{"compound": "zinc-blende silicon carbide", "system": "Sr_Si, defect charge +2, spin magnetic moment 2 μ_B", "method": "r²SCAN + T-matrix", "remark": "not checked against measurements; the defect's scattering is probably a little low; a charged defect's resonance can depend on the cell's size; leaves out scattering by the defect's spin or reorientation", "lowest resonant phonon-scattering frequency (sharp or broad, from the scattering phase shifts) [THz]": 3.3}